DFT results

compound	system	theory	remark	core-level Al 2p3/2 binding-energy shift (relative to the substrate's own line) [eV]
AlN(0001) with 75% F coverage relative to the top-layer Al sites	surface Al atom (bonded to 3 N and F; 1.8 Å below the adsorbate-free surface's top heavy atom; one of 2 alike) beside intact adsorbed NH3, coverage 1.00 × 10¹⁴ cm⁻²	PBEsol ΔSCF on r2SCAN+rVV10 geometries	its lab check passed, but had no case like this; the slab has an unscreened polarization field; the slab's own field lowers the top's lines by roughly 0.55 eV against the substrate's; a bond of the surface opens	0.85